DFT results

crystal & symmetry & case & theory & remark & result & experiment \\
\hline
Pb₂MgSnTe₄ & P4mm, No. 99 & - & GGA-PBEsol & - & ΔEf -0.4 eV per atom & - \\
TiSi₃C₄ & P3m1, No. 156 & +0.8% uniaxial strain along [1-100] & r²SCAN & - & E(ε) − E(0) 0.836 meV per atom; axial stress under uniaxial loading (tensile positive) 3.165 GPa & - \\
Ba₃Mg₃AsN₂H₃ & R3, No. 146 & - & TM & doubtful & mh* (harmonic average over directions) 6.899 mₑ & - \\
Ga₂Al₂P₃N & R3m, No. 160 & - & rev-vdW-DF2 & - & calculated Eg^dir 0.211 eV & - \\
VMo₄ & R3̄m, No. 166 & - & HSEsol+SOC & - & calculated bandgap 0.0 eV & - \\
ZrTiNi₆ & Cmmm, No. 65 & - & GGA-PBEsol & - & DOS near EF (about ±0.4 eV) 0.945 states/eV per atom; Hill shear modulus 81.96 GPa; Hill-averaged Young's modulus 216.2 GPa; Γ-point frequency of the computational cell's topmost phonon branch 265.7 1/cm; formation energy referenced to the I4/mmm phases of TiNi₃ and ZrNi₃ 14.39 meV per atom; polycrystalline Poisson's ratio ν (Hill average) 0.319 & - \\
BaPtAuIn & R3m, No. 160 & - & GGA-PBEsol & - & ΔEf -0.6 eV per atom & - \\
NaHgSbSe₄ & I4̄, No. 82 & on the lattice of NaHgSbS4 & HSE & - & calculated Eg^dir 2.137 eV & - \\
MgMnSn & P4/nmm & - & r²SCAN & - & DOS near EF (about ±0.4 eV) 0.363 states/eV per atom; Γ-point frequency of the computational cell's topmost phonon branch 244.2 1/cm; largest local magnetic moment (spin contribution) 3.984 μB & - \\
PbSnSeS & Pmm2, No. 25 & +3% biaxial strain in the (100) plane, other dimensions held & GGA-PBEsol & - & calculated bandgap 0.0 eV & - \\
Na₂BaSnBr₆ & R3, No. 146 & - & vdW-DF & - & conduction-band effective mass 1.47 mₑ & - \\
ErMo₅ & P4/mmm, No. 123 & - & r²SCAN & - & net spin moment 0.5 μ_B/atom & - \\
PdGeSe₄ & P2/m, No. 10 & - & optPBE-vdW & - & ΔEf -0.2 eV per atom & - \\
TiCu₂Pd & P4/mmm, No. 123 & - & optB86b-vdW & - & DOS near EF (about ±0.4 eV) 1.301 states/eV per atom; spin polarization P close to the Fermi level 21.39 %; largest local magnetic moment (spin contribution) 0.715 μB & - \\
BaAg₂AlS₄ & I222, No. 23 & - & r2SCAN+SOC & - & ΔEf -1.1 eV per atom & - \\
211 MAX phase Ti₂AlC & - & - & GGA-PBEsol & - & mean atomic volume 14 Å³ per atom & - \\
Sc3Se2Te2 & C2/m & - & r2SCAN+D3(BJ) & - & ΔEf -1.7 eV per atom & - \\
Al₃BN₂P₂ & P4̄m2, No. 115 & - & r²SCAN & - & Hill shear modulus 104.5 GPa; Hill-averaged Young's modulus 256.8 GPa; second-order elastic constant C11 322.4 GPa; second-order elastic constant C12 40.21 GPa; second-order elastic constant C13 116.1 GPa & - \\
A15 Fe & - & -1.2% biaxial strain in the (001) plane & GGA-PBEsol & - & net spin moment 2.0 μ_B/atom & unstrained Fe (bcc, Im-3m): saturation moment per atom = 2.2 μB (0 K) \\
Hf₃TaC₂N₂ & Cmmm, No. 65 & - & GGA-PBEsol & - & θD from elastic constants 549.3 K & - \\
SnPb₅O₈ & P1̄, No. 2 & - & r²SCAN & - & conduction-band effective mass 0.92 mₑ & - \\
NbRhCo₄ & F4̄3m, No. 216 & - & HSE & - & calculated bandgap 0.0 eV & - \\
MgCd₄Se₂Te₃ & I4̄m2, No. 119 & - & r²SCAN & - & a-axis length 4.515 angstrom; c lattice constant 31.36 angstrom; ρ 5.272 g/cm3; mean nearest-neighbor separation 2.730 angstrom & - \\
InBiTa2O8 & P-1 & - & r²SCAN & - & mean atomic volume 13 Å³ per atom & - \\